1. PF3-covered Mo(110), 1.12 nm² cell: rev-vdW-DF2 (remark: at best metastable in rev-vdW-DF2; a forced packing, past saturation) average adsorption energy per adsorbate at a coverage of 7.1 nm⁻² (negative if bound) -0.79 eV
2. PF3 adlayer on the Si-terminated Mo3Si(110) surface, 1.35 nm² cell: r2SCAN+rVV10//rev-vdW-DF2 (remark: not checked against measurements) average adsorption energy per adsorbate at a coverage of 5.2 nm⁻² (negative if bound) -1.49 eV, average adsorption energy per adsorbate at a coverage of 5.9 nm⁻² (negative if bound) -1.45 eV
3. CO-covered Ru(0001), 1.02 nm² cell: r2SCAN+rVV10//rev-vdW-DF2 (remark: a forced packing, past saturation) average adsorption energy per adsorbate at a coverage of 17.7 nm⁻² (negative if bound) -1.10 eV
4. AlF-covered Ir(111), 1.03 nm² cell: RPBE//rev-vdW-DF2 (remark: not checked against measurements) average adsorption energy per adsorbate at a coverage of 14.5 nm⁻² (negative if bound) -2.50 eV, average adsorption energy per adsorbate at a coverage of 15.5 nm⁻² (negative if bound) -2.32 eV
5. AlF overlayer on RhAl(110) with both Al and Rh exposed, 1.01 nm² cell: RPBE//rev-vdW-DF2 (remark: not checked against measurements; the surface itself rearranges) average adsorption energy per adsorbate at a coverage of 8.9 nm⁻² (negative if bound) -2.38 eV
6. NO adlayer on the Al-terminated Al3Ti(110) surface, 1.4 nm² cell: rev-vdW-DF2 (remark: not checked against measurements; the surface itself rearranges) average adsorption energy per adsorbate at a coverage of 4.3 nm⁻² (negative if bound) -2.93 eV
7. adlayer of tmeda on Ni(111), 0.85 nm² cell, tmeda: tetramethylethylenediamine: optB88-vdW//rev-vdW-DF2 (remark: not checked against measurements) average adsorption energy per adsorbate at a coverage of 1.2 nm⁻² (negative if bound) -1.74 eV, average adsorption energy per adsorbate at a coverage of 2.4 nm⁻² (negative if bound) -1.29 eV
8. NO/C54-TiSi2(131) adlayer (Si/Ti-terminated substrate, axes a < b < c), 1.11 nm² cell: optB88-vdW//rev-vdW-DF2 (remark: not checked against measurements; the surface itself rearranges; at best metastable in rev-vdW-DF2) average adsorption energy per adsorbate at a coverage of 7.2 nm⁻² (negative if bound) -2.80 eV, average adsorption energy per adsorbate at a coverage of 8.1 nm⁻² (negative if bound) -2.66 eV
9. NH3-covered Rh(211), 1.07 nm² cell: RPBE//rev-vdW-DF2 (remark: at best metastable in rev-vdW-DF2) average adsorption energy per adsorbate at a coverage of 8.4 nm⁻² (negative if bound) -0.05 eV, average adsorption energy per adsorbate at a coverage of 9.4 nm⁻² (negative if bound) 0.07 eV
10. an adlayer of NO on Si-terminated PtSi(011) (axes b < a < c), 1.58 nm² cell: r2SCAN+rVV10//rev-vdW-DF2 (remark: not checked against measurements) average adsorption energy per adsorbate at a coverage of 0.6 nm⁻² (negative if bound) -1.50 eV, average adsorption energy per adsorbate at a coverage of 2.5 nm⁻² (negative if bound) -1.49 eV, average adsorption energy per adsorbate at a coverage of 3.8 nm⁻² (negative if bound) -1.49 eV, average adsorption energy per adsorbate at a coverage of 5.1 nm⁻² (negative if bound) -1.48 eV
11. PF3-covered Co(0001), 0.85 nm² cell: r2SCAN+rVV10//rev-vdW-DF2 (remark: not checked against measurements; at best metastable in rev-vdW-DF2; a forced packing, past saturation; its magnetic state may differ from rev-vdW-DF2's) average adsorption energy per adsorbate at a coverage of 7.1 nm⁻² (negative if bound) -0.85 eV
12. an adlayer of CH3 on Si-terminated tetragonal WSi2(112), 1.24 nm² cell: rev-vdW-DF2 (remark: not checked against measurements; the surface itself rearranges; may be far too high, as forms that rebuild the surface were set aside) average adsorption energy per adsorbate at a coverage of 10.5 nm⁻² (negative if bound) -1.96 eV